## 4H-carborundum (space group P6_3mc), vacant Si site complexed with Mg on the Si site, both on k sites of Si, spin moment 0 μB in charge state 0 and 1 μB in charge state -1, metastable in charge state -1
DFT-r2SCAN results
remark: the same atoms are lower as another defect; the spin is unsure; may be a broken-symmetry spin state
mass-weighted displacement ΔQ between the charge states (0/-1): 0.82 amu^½ Å
largest displacement of an atom between the charge states (0/-1): 0.10 Å

## beta-Si3N4 (space group P63/m), B on Si's site next to C on N's site, on the N site with 3 Si neighbours at a mean 1.73 Å, net spin 0 μB at charge 0 and 1 μB at charge -1
DD-r2SCAN results
mass-weighted displacement ΔQ between the charge states (0/-1): 3.18 amu^½ Å
largest displacement of an atom between the charge states (0/-1): 0.53 Å